| Compound | Symmetry | Case | Functional | Remark | Result |
|---|---|---|---|---|---|
| RhSi | Pnma | electrons in the conduction band | r2SCAN+SOC | The undoped crystal's own electrons and holes change the coefficient by 10 μV/K or more up to 10²¹ per cm³ at 300 K, up to 10²¹ at 600 K and up to 10²¹ at 900 K, and the second set's often at heavier doping and lower temperature too. Those values hang on the overlap, and on giving electrons and holes the same relaxation time. HSE06 gives these bands no gap | Seebeck coefficient at 900 K (doping 1e+18 per cm³) -20 μV/K; Seebeck coefficient at 900 K (doping 1e+19 per cm³) -20 μV/K; Seebeck coefficient at 900 K (doping 1e+20 per cm³) -21 μV/K; Seebeck coefficient at 900 K (doping 1e+21 per cm³) -26 μV/K |
| CsP7 | Pbcm | at 300 K | r2SCAN+rVV10 | - | frequency below which heat is carried in 100 nm grains (50%) 114 cm-1; frequency below which heat is carried in 100 nm grains (90%) 265 cm-1 |
| Bi3InSe6 | Cmc21 | - | r2SCAN+rVV10 and r2SCAN | - | elastic constant (C11) 86.2 GPa; elastic constant (C12) 29.0 GPa; elastic constant (C13) 45.9 GPa; elastic constant (C22) 75.1 GPa; elastic constant (C23) 34.7 GPa; elastic constant (C33) 77.9 GPa |
| Zr(C2O4)(OH)2 | C2/c | - | r²SCAN | - | highest phonon frequency 3598 cm-1; highest longitudinal phonon frequency at gamma 3598 cm-1; mean phonon frequency 775 cm-1; Debye temperature of the mean phonon frequency 1487 K; widest phonon gap 1757 cm-1; zero point energy 144.2 meV/atom |